* B6Rh3Sc4Y2 in No. 191: r²SCAN volumetric mass density 5.92 g/cc, energy relative to the most stable decomposition products 107 meV atom⁻¹, cohesive energy 5.99 eV atom⁻¹, N(EF) 0.48 per eV per atom